DFT results

Within transition-state theory on HSE06-D3(BJ)//r2SCAN+rVV10, the reaction N-H* + Hf(OtBu)4 → N-Hf(OtBu)3* + tBuOH (Hf(OtBu)4 = tetrakis(tert-butoxo)hafnium) at a full inhibitor layer of acetylacetone (enol) (bound by Hacac + NH2* → C5H7O2* + NH3; 3.4 per nm²), less one molecule per cell, on amorphous Si3N4 with 4.3 NH2 and 4.3 NH per nm² (1.16 nm² cell, gas at 10 Pa) (remark: not checked against measurements; a higher saddle may lie on the way; crowded by its periodic images; its edge-sharing tetrahedra may be unusually reactive; one patch of a glass that a learned potential made; the slab has a lower form; with estimated vibrations) is found to have an Arrhenius activation energy referenced to the adsorbed state at 250 °C of 4.23 eV and a common logarithm of the forward reaction rate coefficient (per second, from the adsorbed state) at 250 °C of -27.7. gaseous TiFCl3 (name: trichlorofluorotitanium) was studied in ωB97X-D3(BJ), where its zero-point vibrational energy equals 0.187 eV, its ω_min (harmonic) equals 122 cm-1 and its highest vibrational frequency in the harmonic approximation equals 792 cm-1. Within DFT-r2SCAN, the jump of one solute Ir atom into a neighboring Ta vacancy in Ta (space group Im-3m) (2.86 Å jump with fractional vector 0.5, 0.5, 0.5) (remark: not checked against measurements) is found to have a migration energy Em of 1.56 eV. CHNH2* → CHNH* + H* on the Si-terminated TaSi2(10-12) surface was studied in harmonic transition-state theory on RPBE//rev-vdW-DF2 (remark: the surface itself rearranges), where its log10 k_fwd (s⁻¹) at 200 °C equals 4.3, its log10 k_fwd (s⁻¹) at 300 °C equals 5.9, its log10 k_fwd (s⁻¹) at 400 °C equals 7.0 and its common logarithm of the rate constant of the back reaction in s⁻¹ per site, at 300 °C and unit coverages equals 3.2. Within ωB97M-V//ωB97X-D3(BJ), gaseous Nb(NEt2)2⁻ (triplet, anion of: bis(diethylamido)niobium) is found to have an electronic spin-state splitting E_quintet − E_triplet of 0.36 eV. Within DFT-r2SCAN, H trapped at a vacancy in Ir (space group Fm-3m) (H next to 3 Ir) is found to have an energy quantum of the softest of the three localised hydrogen vibrations with the host held fixed of 99 meV, an energy quantum of the second-highest of the three localised hydrogen vibrations with the host held fixed of 99 meV and a highest vibrational mode energy ħω of H (host atoms fixed) of 155 meV. Within rev-vdW-DF2//r2SCAN+rVV10, the reaction O-H* + In(NMe2)3 → O-In(NMe2)2* + HNMe2 (first ligand exchange) on hydroxylated In2O3 (bixbyite) (111), 3.4 bridging OH/nm^2 (A = 1.78 nm² per surface cell) (remark: not checked against measurements) is found to have an adsorption energy prior to reaction, negative for binding of -2.63 eV and a reaction energy from separated reactants to separated products, best site found of -1.91 eV. Within DFT-r2SCAN, a regular Zn-O bond near the interface of amorphous HfO2 on amorphous InGa3Zn2O8 (0.3 Å into the amorphous HfO2 from interface 1, total charge 0, reaction: Zn-O + H2O → Zn-OH + H-O) (remark: one path at one site in one model; only H's modes are counted, with one too many at the saddle; not checked against measurements) is found to have a forward-barrier shift from zero-point motion with hydrogen of -0.005 eV, a zero-point correction to the forward migration or reaction barrier for ²H of -0.003 eV, a zero-point correction to the reverse barrier with hydrogen of 0.002 eV, a zero-point vibrational energy correction to the reverse activation barrier, deuterium isotope of 0.002 eV, a ZPE correction to ΔE_rxn with ordinary hydrogen (protium) of -0.007 eV and a ZPE correction to the reaction energy (D) of -0.005 eV. Within rev-vdW-DF2, the dissociation of Ru(CH3CH(CH2)CH3)F4* into Ru(CH3C(CH2)CH3)F4* and H* on Al-terminated RuAl(100) (remark: this method puts whole depositions too far uphill) is found to have a surface reaction energy ΔE, each adsorbate in its own cell of -0.27 eV. Within transition-state theory on optB88-vdW//r2SCAN+rVV10, the reaction BuCCH → C6H9* + H* (by C-H scission, with the H going to the surface's N; BuCCH = 1-hexyne) on clean TiN(100) (cell footprint 1.16 nm², gas pressure set to 10 Pa) (remark: r2SCAN+rVV10 missed its lab check on sticking probabilities; the product can fall back, so it assumes a further step that takes 1 s; with estimated vibrations) is found to have a lg(r_net / s⁻¹) per site, competing pathways excluded, T = 150 °C of -11.2, a lg(r_net / s⁻¹) per site, competing pathways excluded, T = 250 °C of -11.7, a lg(r_net / s⁻¹) per site, competing pathways excluded, T = 350 °C of -12.0 and a lg(r_net / s⁻¹) per site, competing pathways excluded, T = 450 °C of -12.2. As on Si's site next to a vacancy of O in alpha-quartz SiO2 (space group P3221) (in its lowest form at each charge) was studied in DD-r2SCAN (remark: not checked against measurements), where its defect relaxation volume for q = 0 equals -1.5 Å^3. An O atom (bonded to 3 Ga; 3.07 Å from the defect) at interstitial H (charge -1; as a hydroxyl; nearest metals Ga at 2.5 Å, Ga at 2.6 Å, Ga at 2.6 Å, Ga at 2.7 Å and Ga at 3.0 Å) in a-Ga2O3 was studied in DFT-r2SCAN (remark: such values missed their lab check; a learned potential made the glass; metals trap two of the electrons, and in HSE06 such forms are almost never as stable as charge +1), where its ¹⁷O C_Q equals 5.30 MHz and its asymmetry parameter of the nuclear quadrupole interaction equals 0.34. Within DFT-HSE06, the Pt_Hf defect in ordered Hf0.5Zr0.5O2 (space group Pc) (total magnetic moment 1 μB for q = -1 and 0 μB for q = -2, metastable configuration at q = -1) (remark: the host also self-traps holes; such energies were too low in their lab check) is found to have a vertical emission energy for recombination of a valence band hole with the defect in charge state -2 of 0.96 eV and an optical ionization energy (vertical) for hole detrapping from charge -1 of 3.35 eV. Within r2SCAN + Landauer transport, the Σ25 (430)[001] symmetric tilt grain boundary in fcc Cu (remark: this method missed its lab check) is found to have an areal resistance of 0.0798 fΩ m², an average reflection probability R of 8.52 % and a ballistic Landauer conductance per unit area of 1.069 ×10¹⁵ S/m². Ti(NMe2)4 adsorbed on Si(100)-(2×1), with one F on each dimer atom (coverage 0.85 per nm², reacted: split into TiC6H18N3F (with F from the surface, unbound) and C2H6N (on Si), 1 Ti-N bond opened) was studied in rev-vdW-DF2//r2SCAN+rVV10 (remark: not checked against measurements; other products may be lower), where its reaction energy for chemisorption from the gas, with reaction at the surface (negative = exothermic) equals -1.60 eV. Within RPBE//r2SCAN+rVV10, the reaction C2H5S* + H2 → EtSH + H* at a full inhibitor layer of ethanethiol (bound by EtSH → C2H5S* + ½ H2; 5.9 per nm²) on clean (110) surface of molybdenum (A = 1.54 nm² per cell) (remark: r2SCAN+rVV10 missed its lab check on layers' densities and losses) is found to have a ΔE, separated reactants → adsorbed products of 1.08 eV, a ΔE, separated reactants → separated products of 0.26 eV and a product desorption energy of -0.82 eV. Within r2SCAN + Landauer transport, interstitial H at the Σ3 (111)[1-10] symmetric tilt grain boundary in CsCl-type NiAl (3.52 solute atoms per nm²) (remark: this method missed its lab check on pure metals' clean boundaries; may not be converged) is found to have an additional specific resistance due to the solute of 0.030 fΩ m², an areal resistance of 0.730 fΩ m², an average reflection probability R of 44.1 % and a ballistic Landauer conductance per unit area of 0.6042 ×10¹⁵ S/m². Within PBEsol on HSE06 geometries, an N vacancy (charge -1; 3.4 Å into the amorphous Si3N4 from the interface at the metal face (0001) of Al0.25Ga0.75N; nearest its centre are Si at 1.6 Å, Si at 1.7 Å and Si at 1.8 Å) in a stack of Si3N4 on the polar faces of Al0.25Ga0.75N (remark: atoms' shifts narrowly missed their lab check; one small model of the interface) is found to have a Si 2p ΔBE due to the defect (initial state, single atom, r = 1.6 Å from the defect centre) of -1.31 eV, a Si 2p ΔBE due to the defect (initial state, single atom, r = 1.7 Å from the defect centre) of -0.37 eV, a Si 2p ΔBE due to the defect (initial state, single atom, r = 1.8 Å from the defect centre) of -0.78 eV, a N 1s ΔBE due to the defect (initial state, single atom, r = 2.5 Å from the defect centre) of 0.13 eV, a N 1s ΔBE due to the defect (initial state, single atom, r = 2.6 Å from the defect centre) of -0.08 eV and a N 1s ΔBE due to the defect (initial state, single atom, r = 2.7 Å from the defect centre) of -0.35 eV. the gas-phase oxidative addition Ir(EtCp) + H2O → IrH(EtCp)(OH) was studied in ωB97M-V//ωB97X-D3(BJ), where its singlet-path transmission coefficient κ (Eckart tunneling, highest TS, 100 °C) equals 1, its singlet-path transmission coefficient κ (Eckart tunneling, highest TS, 200 °C) equals 1, its singlet-path transmission coefficient κ (Eckart tunneling, highest TS, 300 °C) equals 1 and its singlet-path transmission coefficient κ (Eckart tunneling, highest TS, 400 °C) equals 1. Within detailed balance with unit sticking on optB88-vdW//rev-vdW-DF2, NO adsorbed on the Co/Si termination of CoSi(100) (remark: the same calculation in rev-vdW-DF2 missed its lab check on binding energies) is found to have a base-10 logarithm of the desorption rate constant in s⁻¹ at 200 °C of -9.5, a base-10 logarithm of the desorption rate constant in s⁻¹ at 300 °C of -5.1 and a base-10 logarithm of the desorption rate constant in s⁻¹ at 400 °C of -2.0. An O atom (bonded to 1 In and 3 Zn; 3.17 Å from the defect) at interstitial H (charge -1; as H on metal; nearest metals Zn at 1.7 Å, In at 1.9 Å, Zn at 2.7 Å, Ga at 2.9 Å and Zn at 3.4 Å) in amorphous In-Ga-Zn-O (In:Ga:Zn = 1:1:2) was studied in HSE06 on r2SCAN geometries (remark: such values missed their lab check; a learned potential made the glass; usually not the lowest form at this charge; includes a lasting rearrangement of the glass), where its ¹⁷O C_Q equals 4.23 MHz. Within r2SCAN on HSE06 geometries, Ga on Zn's site next to a vacancy of In in InGaZnO4 (space group P2/m) (Ga and Zn ordered in rows, charge -1, spin 1/2, on the In site with 6 O at a mean 2.19 Å, about Cs symmetry) is found to have a summed spin population Σρ(Ga) of 0.00 electrons, a summed spin population Σρ(In) of -0.01 electrons, a summed spin population Σρ(O) of 0.99 electrons and a summed spin population Σρ(Zn) of 0.03 electrons. Within transition-state theory on r2SCAN+rVV10, HfCl4 adsorbed on a full inhibitor layer of (dimethylamino)trimethylsilane (bound by SiMe3(NMe2) → SiC3H9* + C2H6N*; 1.3 per nm²) on bare C54 TiSi2(001) surface (cell footprint 1.57 nm², gas pressure set to 10 Pa) (remark: not checked against measurements; it binds more strongly between the inhibitors; the slab has a lower form; with estimated vibrations) is found to have a log₁₀ of the equilibrium fractional surface coverage of the undissociated molecule at 250 °C, reactions excluded of -8.3. a C dangling bond (backed by three C, a C on a Si site of the top layer) near the interface of SiO2 on the polar faces of 4H-SiC (model 4) (0.9 Å into the 4H-SiC from interface 1, the Si face, (0001), of 4H-SiC against SiO2, total charge 0, reaction: C-H + H2O → C-OH + H2) was studied in DFT-r2SCAN (remark: one path at one site in one model; not checked against measurements), where its Ea (forward) equals 4.67 eV.